Calculated properties

Within HSE06, NbLa2O5 [Pnma] is found to have a formation energy of -3.25 eV per atom.
Within r2SCANh, Ga7Cu8SbO16 [C2/m] is found to have a formation energy of -1.41 eV per atom.